crystal	case	method	result
isolated neutral P–Pd atom pair	lowest electronic state found, positive if the Pd end is positive	scalar-relativistic r2SCAN	electric dipole moment at an internuclear distance of 1.2 Å 0.59 D; electric dipole moment at an internuclear distance of 1.3 Å 0.96 D; electric dipole moment at an internuclear distance of 1.4 Å 1.24 D; electric dipole moment at an internuclear distance of 1.5 Å 1.48 D; electric dipole moment at an internuclear distance of 1.6 Å 1.70 D; electric dipole moment at an internuclear distance of 1.8 Å 2.08 D
gaseous Ta(N(CH3)2)Cl4	-	ωB97X-D3(BJ)	molecular dipole moment 4.71 D
gaseous HfPhCl3	name: trichloro(phenyl)hafnium	ωB97M-V without VV10//ωB97X-D3(BJ)	molecular dipole moment 2.15 D
isolated neutral Fe–Ir atom pair	lowest electronic state found, positive if the Ir end is positive	scalar-relativistic r2SCAN	electric dipole moment at an internuclear distance of 1.3 Å 0.05 D; electric dipole moment at an internuclear distance of 1.4 Å 0.11 D; electric dipole moment at an internuclear distance of 1.5 Å 0.06 D; electric dipole moment at an internuclear distance of 1.6 Å -0.41 D; electric dipole moment at an internuclear distance of 1.8 Å -1.37 D; electric dipole moment at an internuclear distance of 2 Å -2.01 D
isolated neutral Mn–W atom pair	lowest electronic state found, positive if the W end is positive	scalar-relativistic r2SCAN	electric dipole moment at an internuclear distance of 0.3 Å 0.00 D; electric dipole moment at an internuclear distance of 0.35 Å 1.10 D; electric dipole moment at an internuclear distance of 0.4 Å -1.71 D; electric dipole moment at an internuclear distance of 0.45 Å 0.38 D; electric dipole moment at an internuclear distance of 0.5 Å 0.41 D; electric dipole moment at an internuclear distance of 0.6 Å 0.22 D
gaseous VCl3(NEt2)	-	PBE0-D3(BJ)	μ 4.78 D; highest occupied molecular orbital eigenvalue, ε_HOMO -7.31 eV; calculated frontier orbital energy gap 3.81 eV; zero-point vibrational correction 376.9 kJ mol⁻¹; S°(298 K) 492 J/(mol K); harmonic frequency of the strongest IR band 475 cm-1
isolated neutral Ti–Y atom pair	lowest electronic state found, positive if the Y end is positive	scalar-relativistic r2SCAN	electric dipole moment at an internuclear distance of 0.6 Å 2.42 D; electric dipole moment at an internuclear distance of 0.7 Å 2.50 D; electric dipole moment at an internuclear distance of 0.8 Å 1.77 D; electric dipole moment at an internuclear distance of 0.9 Å 0.87 D; electric dipole moment at an internuclear distance of 1 Å 0.15 D; electric dipole moment at an internuclear distance of 1.1 Å 0.22 D
isolated neutral Zr–Re atom pair	lowest electronic state found, positive if the Re end is positive	scalar-relativistic r2SCAN	electric dipole moment at an internuclear distance of 1.4 Å -3.79 D; electric dipole moment at an internuclear distance of 1.5 Å -3.77 D; electric dipole moment at an internuclear distance of 1.6 Å -3.74 D; electric dipole moment at an internuclear distance of 1.8 Å -3.79 D; electric dipole moment at an internuclear distance of 2 Å -3.43 D
gaseous ICN	name: cyanogen iodide	ωB97M-V without VV10//ωB97X-D3(BJ)	molecular dipole moment 3.74 D
gaseous Zr(OSiH2OSiH2N(CH3)2)(N(CH3)2)3	-	ωB97X-D3(BJ)	molecular dipole moment 3.29 D
gaseous AlMe2(dmae)	name: (2-dimethylaminoethoxo)dimethylaluminium	ωB97M-V without VV10//ωB97X-D3(BJ)	molecular dipole moment 5.08 D
isolated neutral P–Mn atom pair	lowest electronic state found, positive if the Mn end is positive	scalar-relativistic r2SCAN	electric dipole moment at an internuclear distance of 1.8 Å 3.14 D; electric dipole moment at an internuclear distance of 2 Å 3.76 D